First-principles data

MACE-MPA-0 (machine-learned potential) run on hcp scandium in P63/mmc, Ti_Sc defect, 1 in every 36 substituted finished: substitution energy = 0.3 eV
PET-OMat-S (machine-learned potential) run on monoclinic ordered Ge0.2Si0.8 in C2/m, As_Ge defect, 1 in every 6 substituted finished: substitution energy = 0.3 eV
r²SCAN run on monoclinic TiVSi4 in C2, Mn_Ti defect, 1 in every 6 substituted (remark: doubtful) finished: substitution energy = 1.8 eV
GGA-PBE run on ilmenite-type MnSnO3 in R-3, Nb substituting for Sn, 1 in 8 (remark: doubtful) finished: substitution energy = -2.6 eV
MACE-MPA-0 (machine-learned potential) run on monoclinic NbSnTe4 in P2/m, In_Sn defect, 1 in every 4 substituted (remark: doubtful: it includes the strain energy of another functional's geometry) finished: substitution energy = 0.0 eV
SevenNet-0 (machine-learned potential) run on CSi7 in R3, Al substituting for Si (site 2 of 3), 1 in 28 finished: substitution energy = 0.3 eV
LDA run on orthorhombic ZrPtSi in Pnma, Pd_Pt defect, 1 in every 8 substituted (remark: doubtful: it includes the strain energy of another functional's geometry) finished: substitution energy = 0.4 eV
r²SCAN run on rhombohedral ordered Sn0.1Ge0.6Si0.3 in R3m, Ga_Ge defect (site 3 of 6), 1 in every 18 substituted finished: substitution energy = 0.1 eV
MACE-MPA-0 (machine-learned potential) run on PdAu in R-3m, Zn substituting for Au, 1 in 16 finished: substitution energy = -1.0 eV
PW91 run on thenardite (sodium sulphate) in Fddd, F_O defect, 1 in every 16 substituted (remark: doubtful: it includes the strain energy of another functional's geometry) finished: substitution energy = 0.9 eV
PBEsol+SOC run on cubic NaCu2 in Fd-3m, Pb_Na defect, 1 in every 8 substituted (remark: doubtful: it includes the strain energy of another functional's geometry) finished: substitution energy = -0.2 eV
MACE-MPA-0 (machine-learned potential) run on trigonal Mo2SSeTe2 in P3m1, Fe_Mo defect (next to 3 S and 3 Te), 1 in every 8 substituted (remark: doubtful: it includes the strain energy of another functional's geometry) finished: substitution energy = 1.7 eV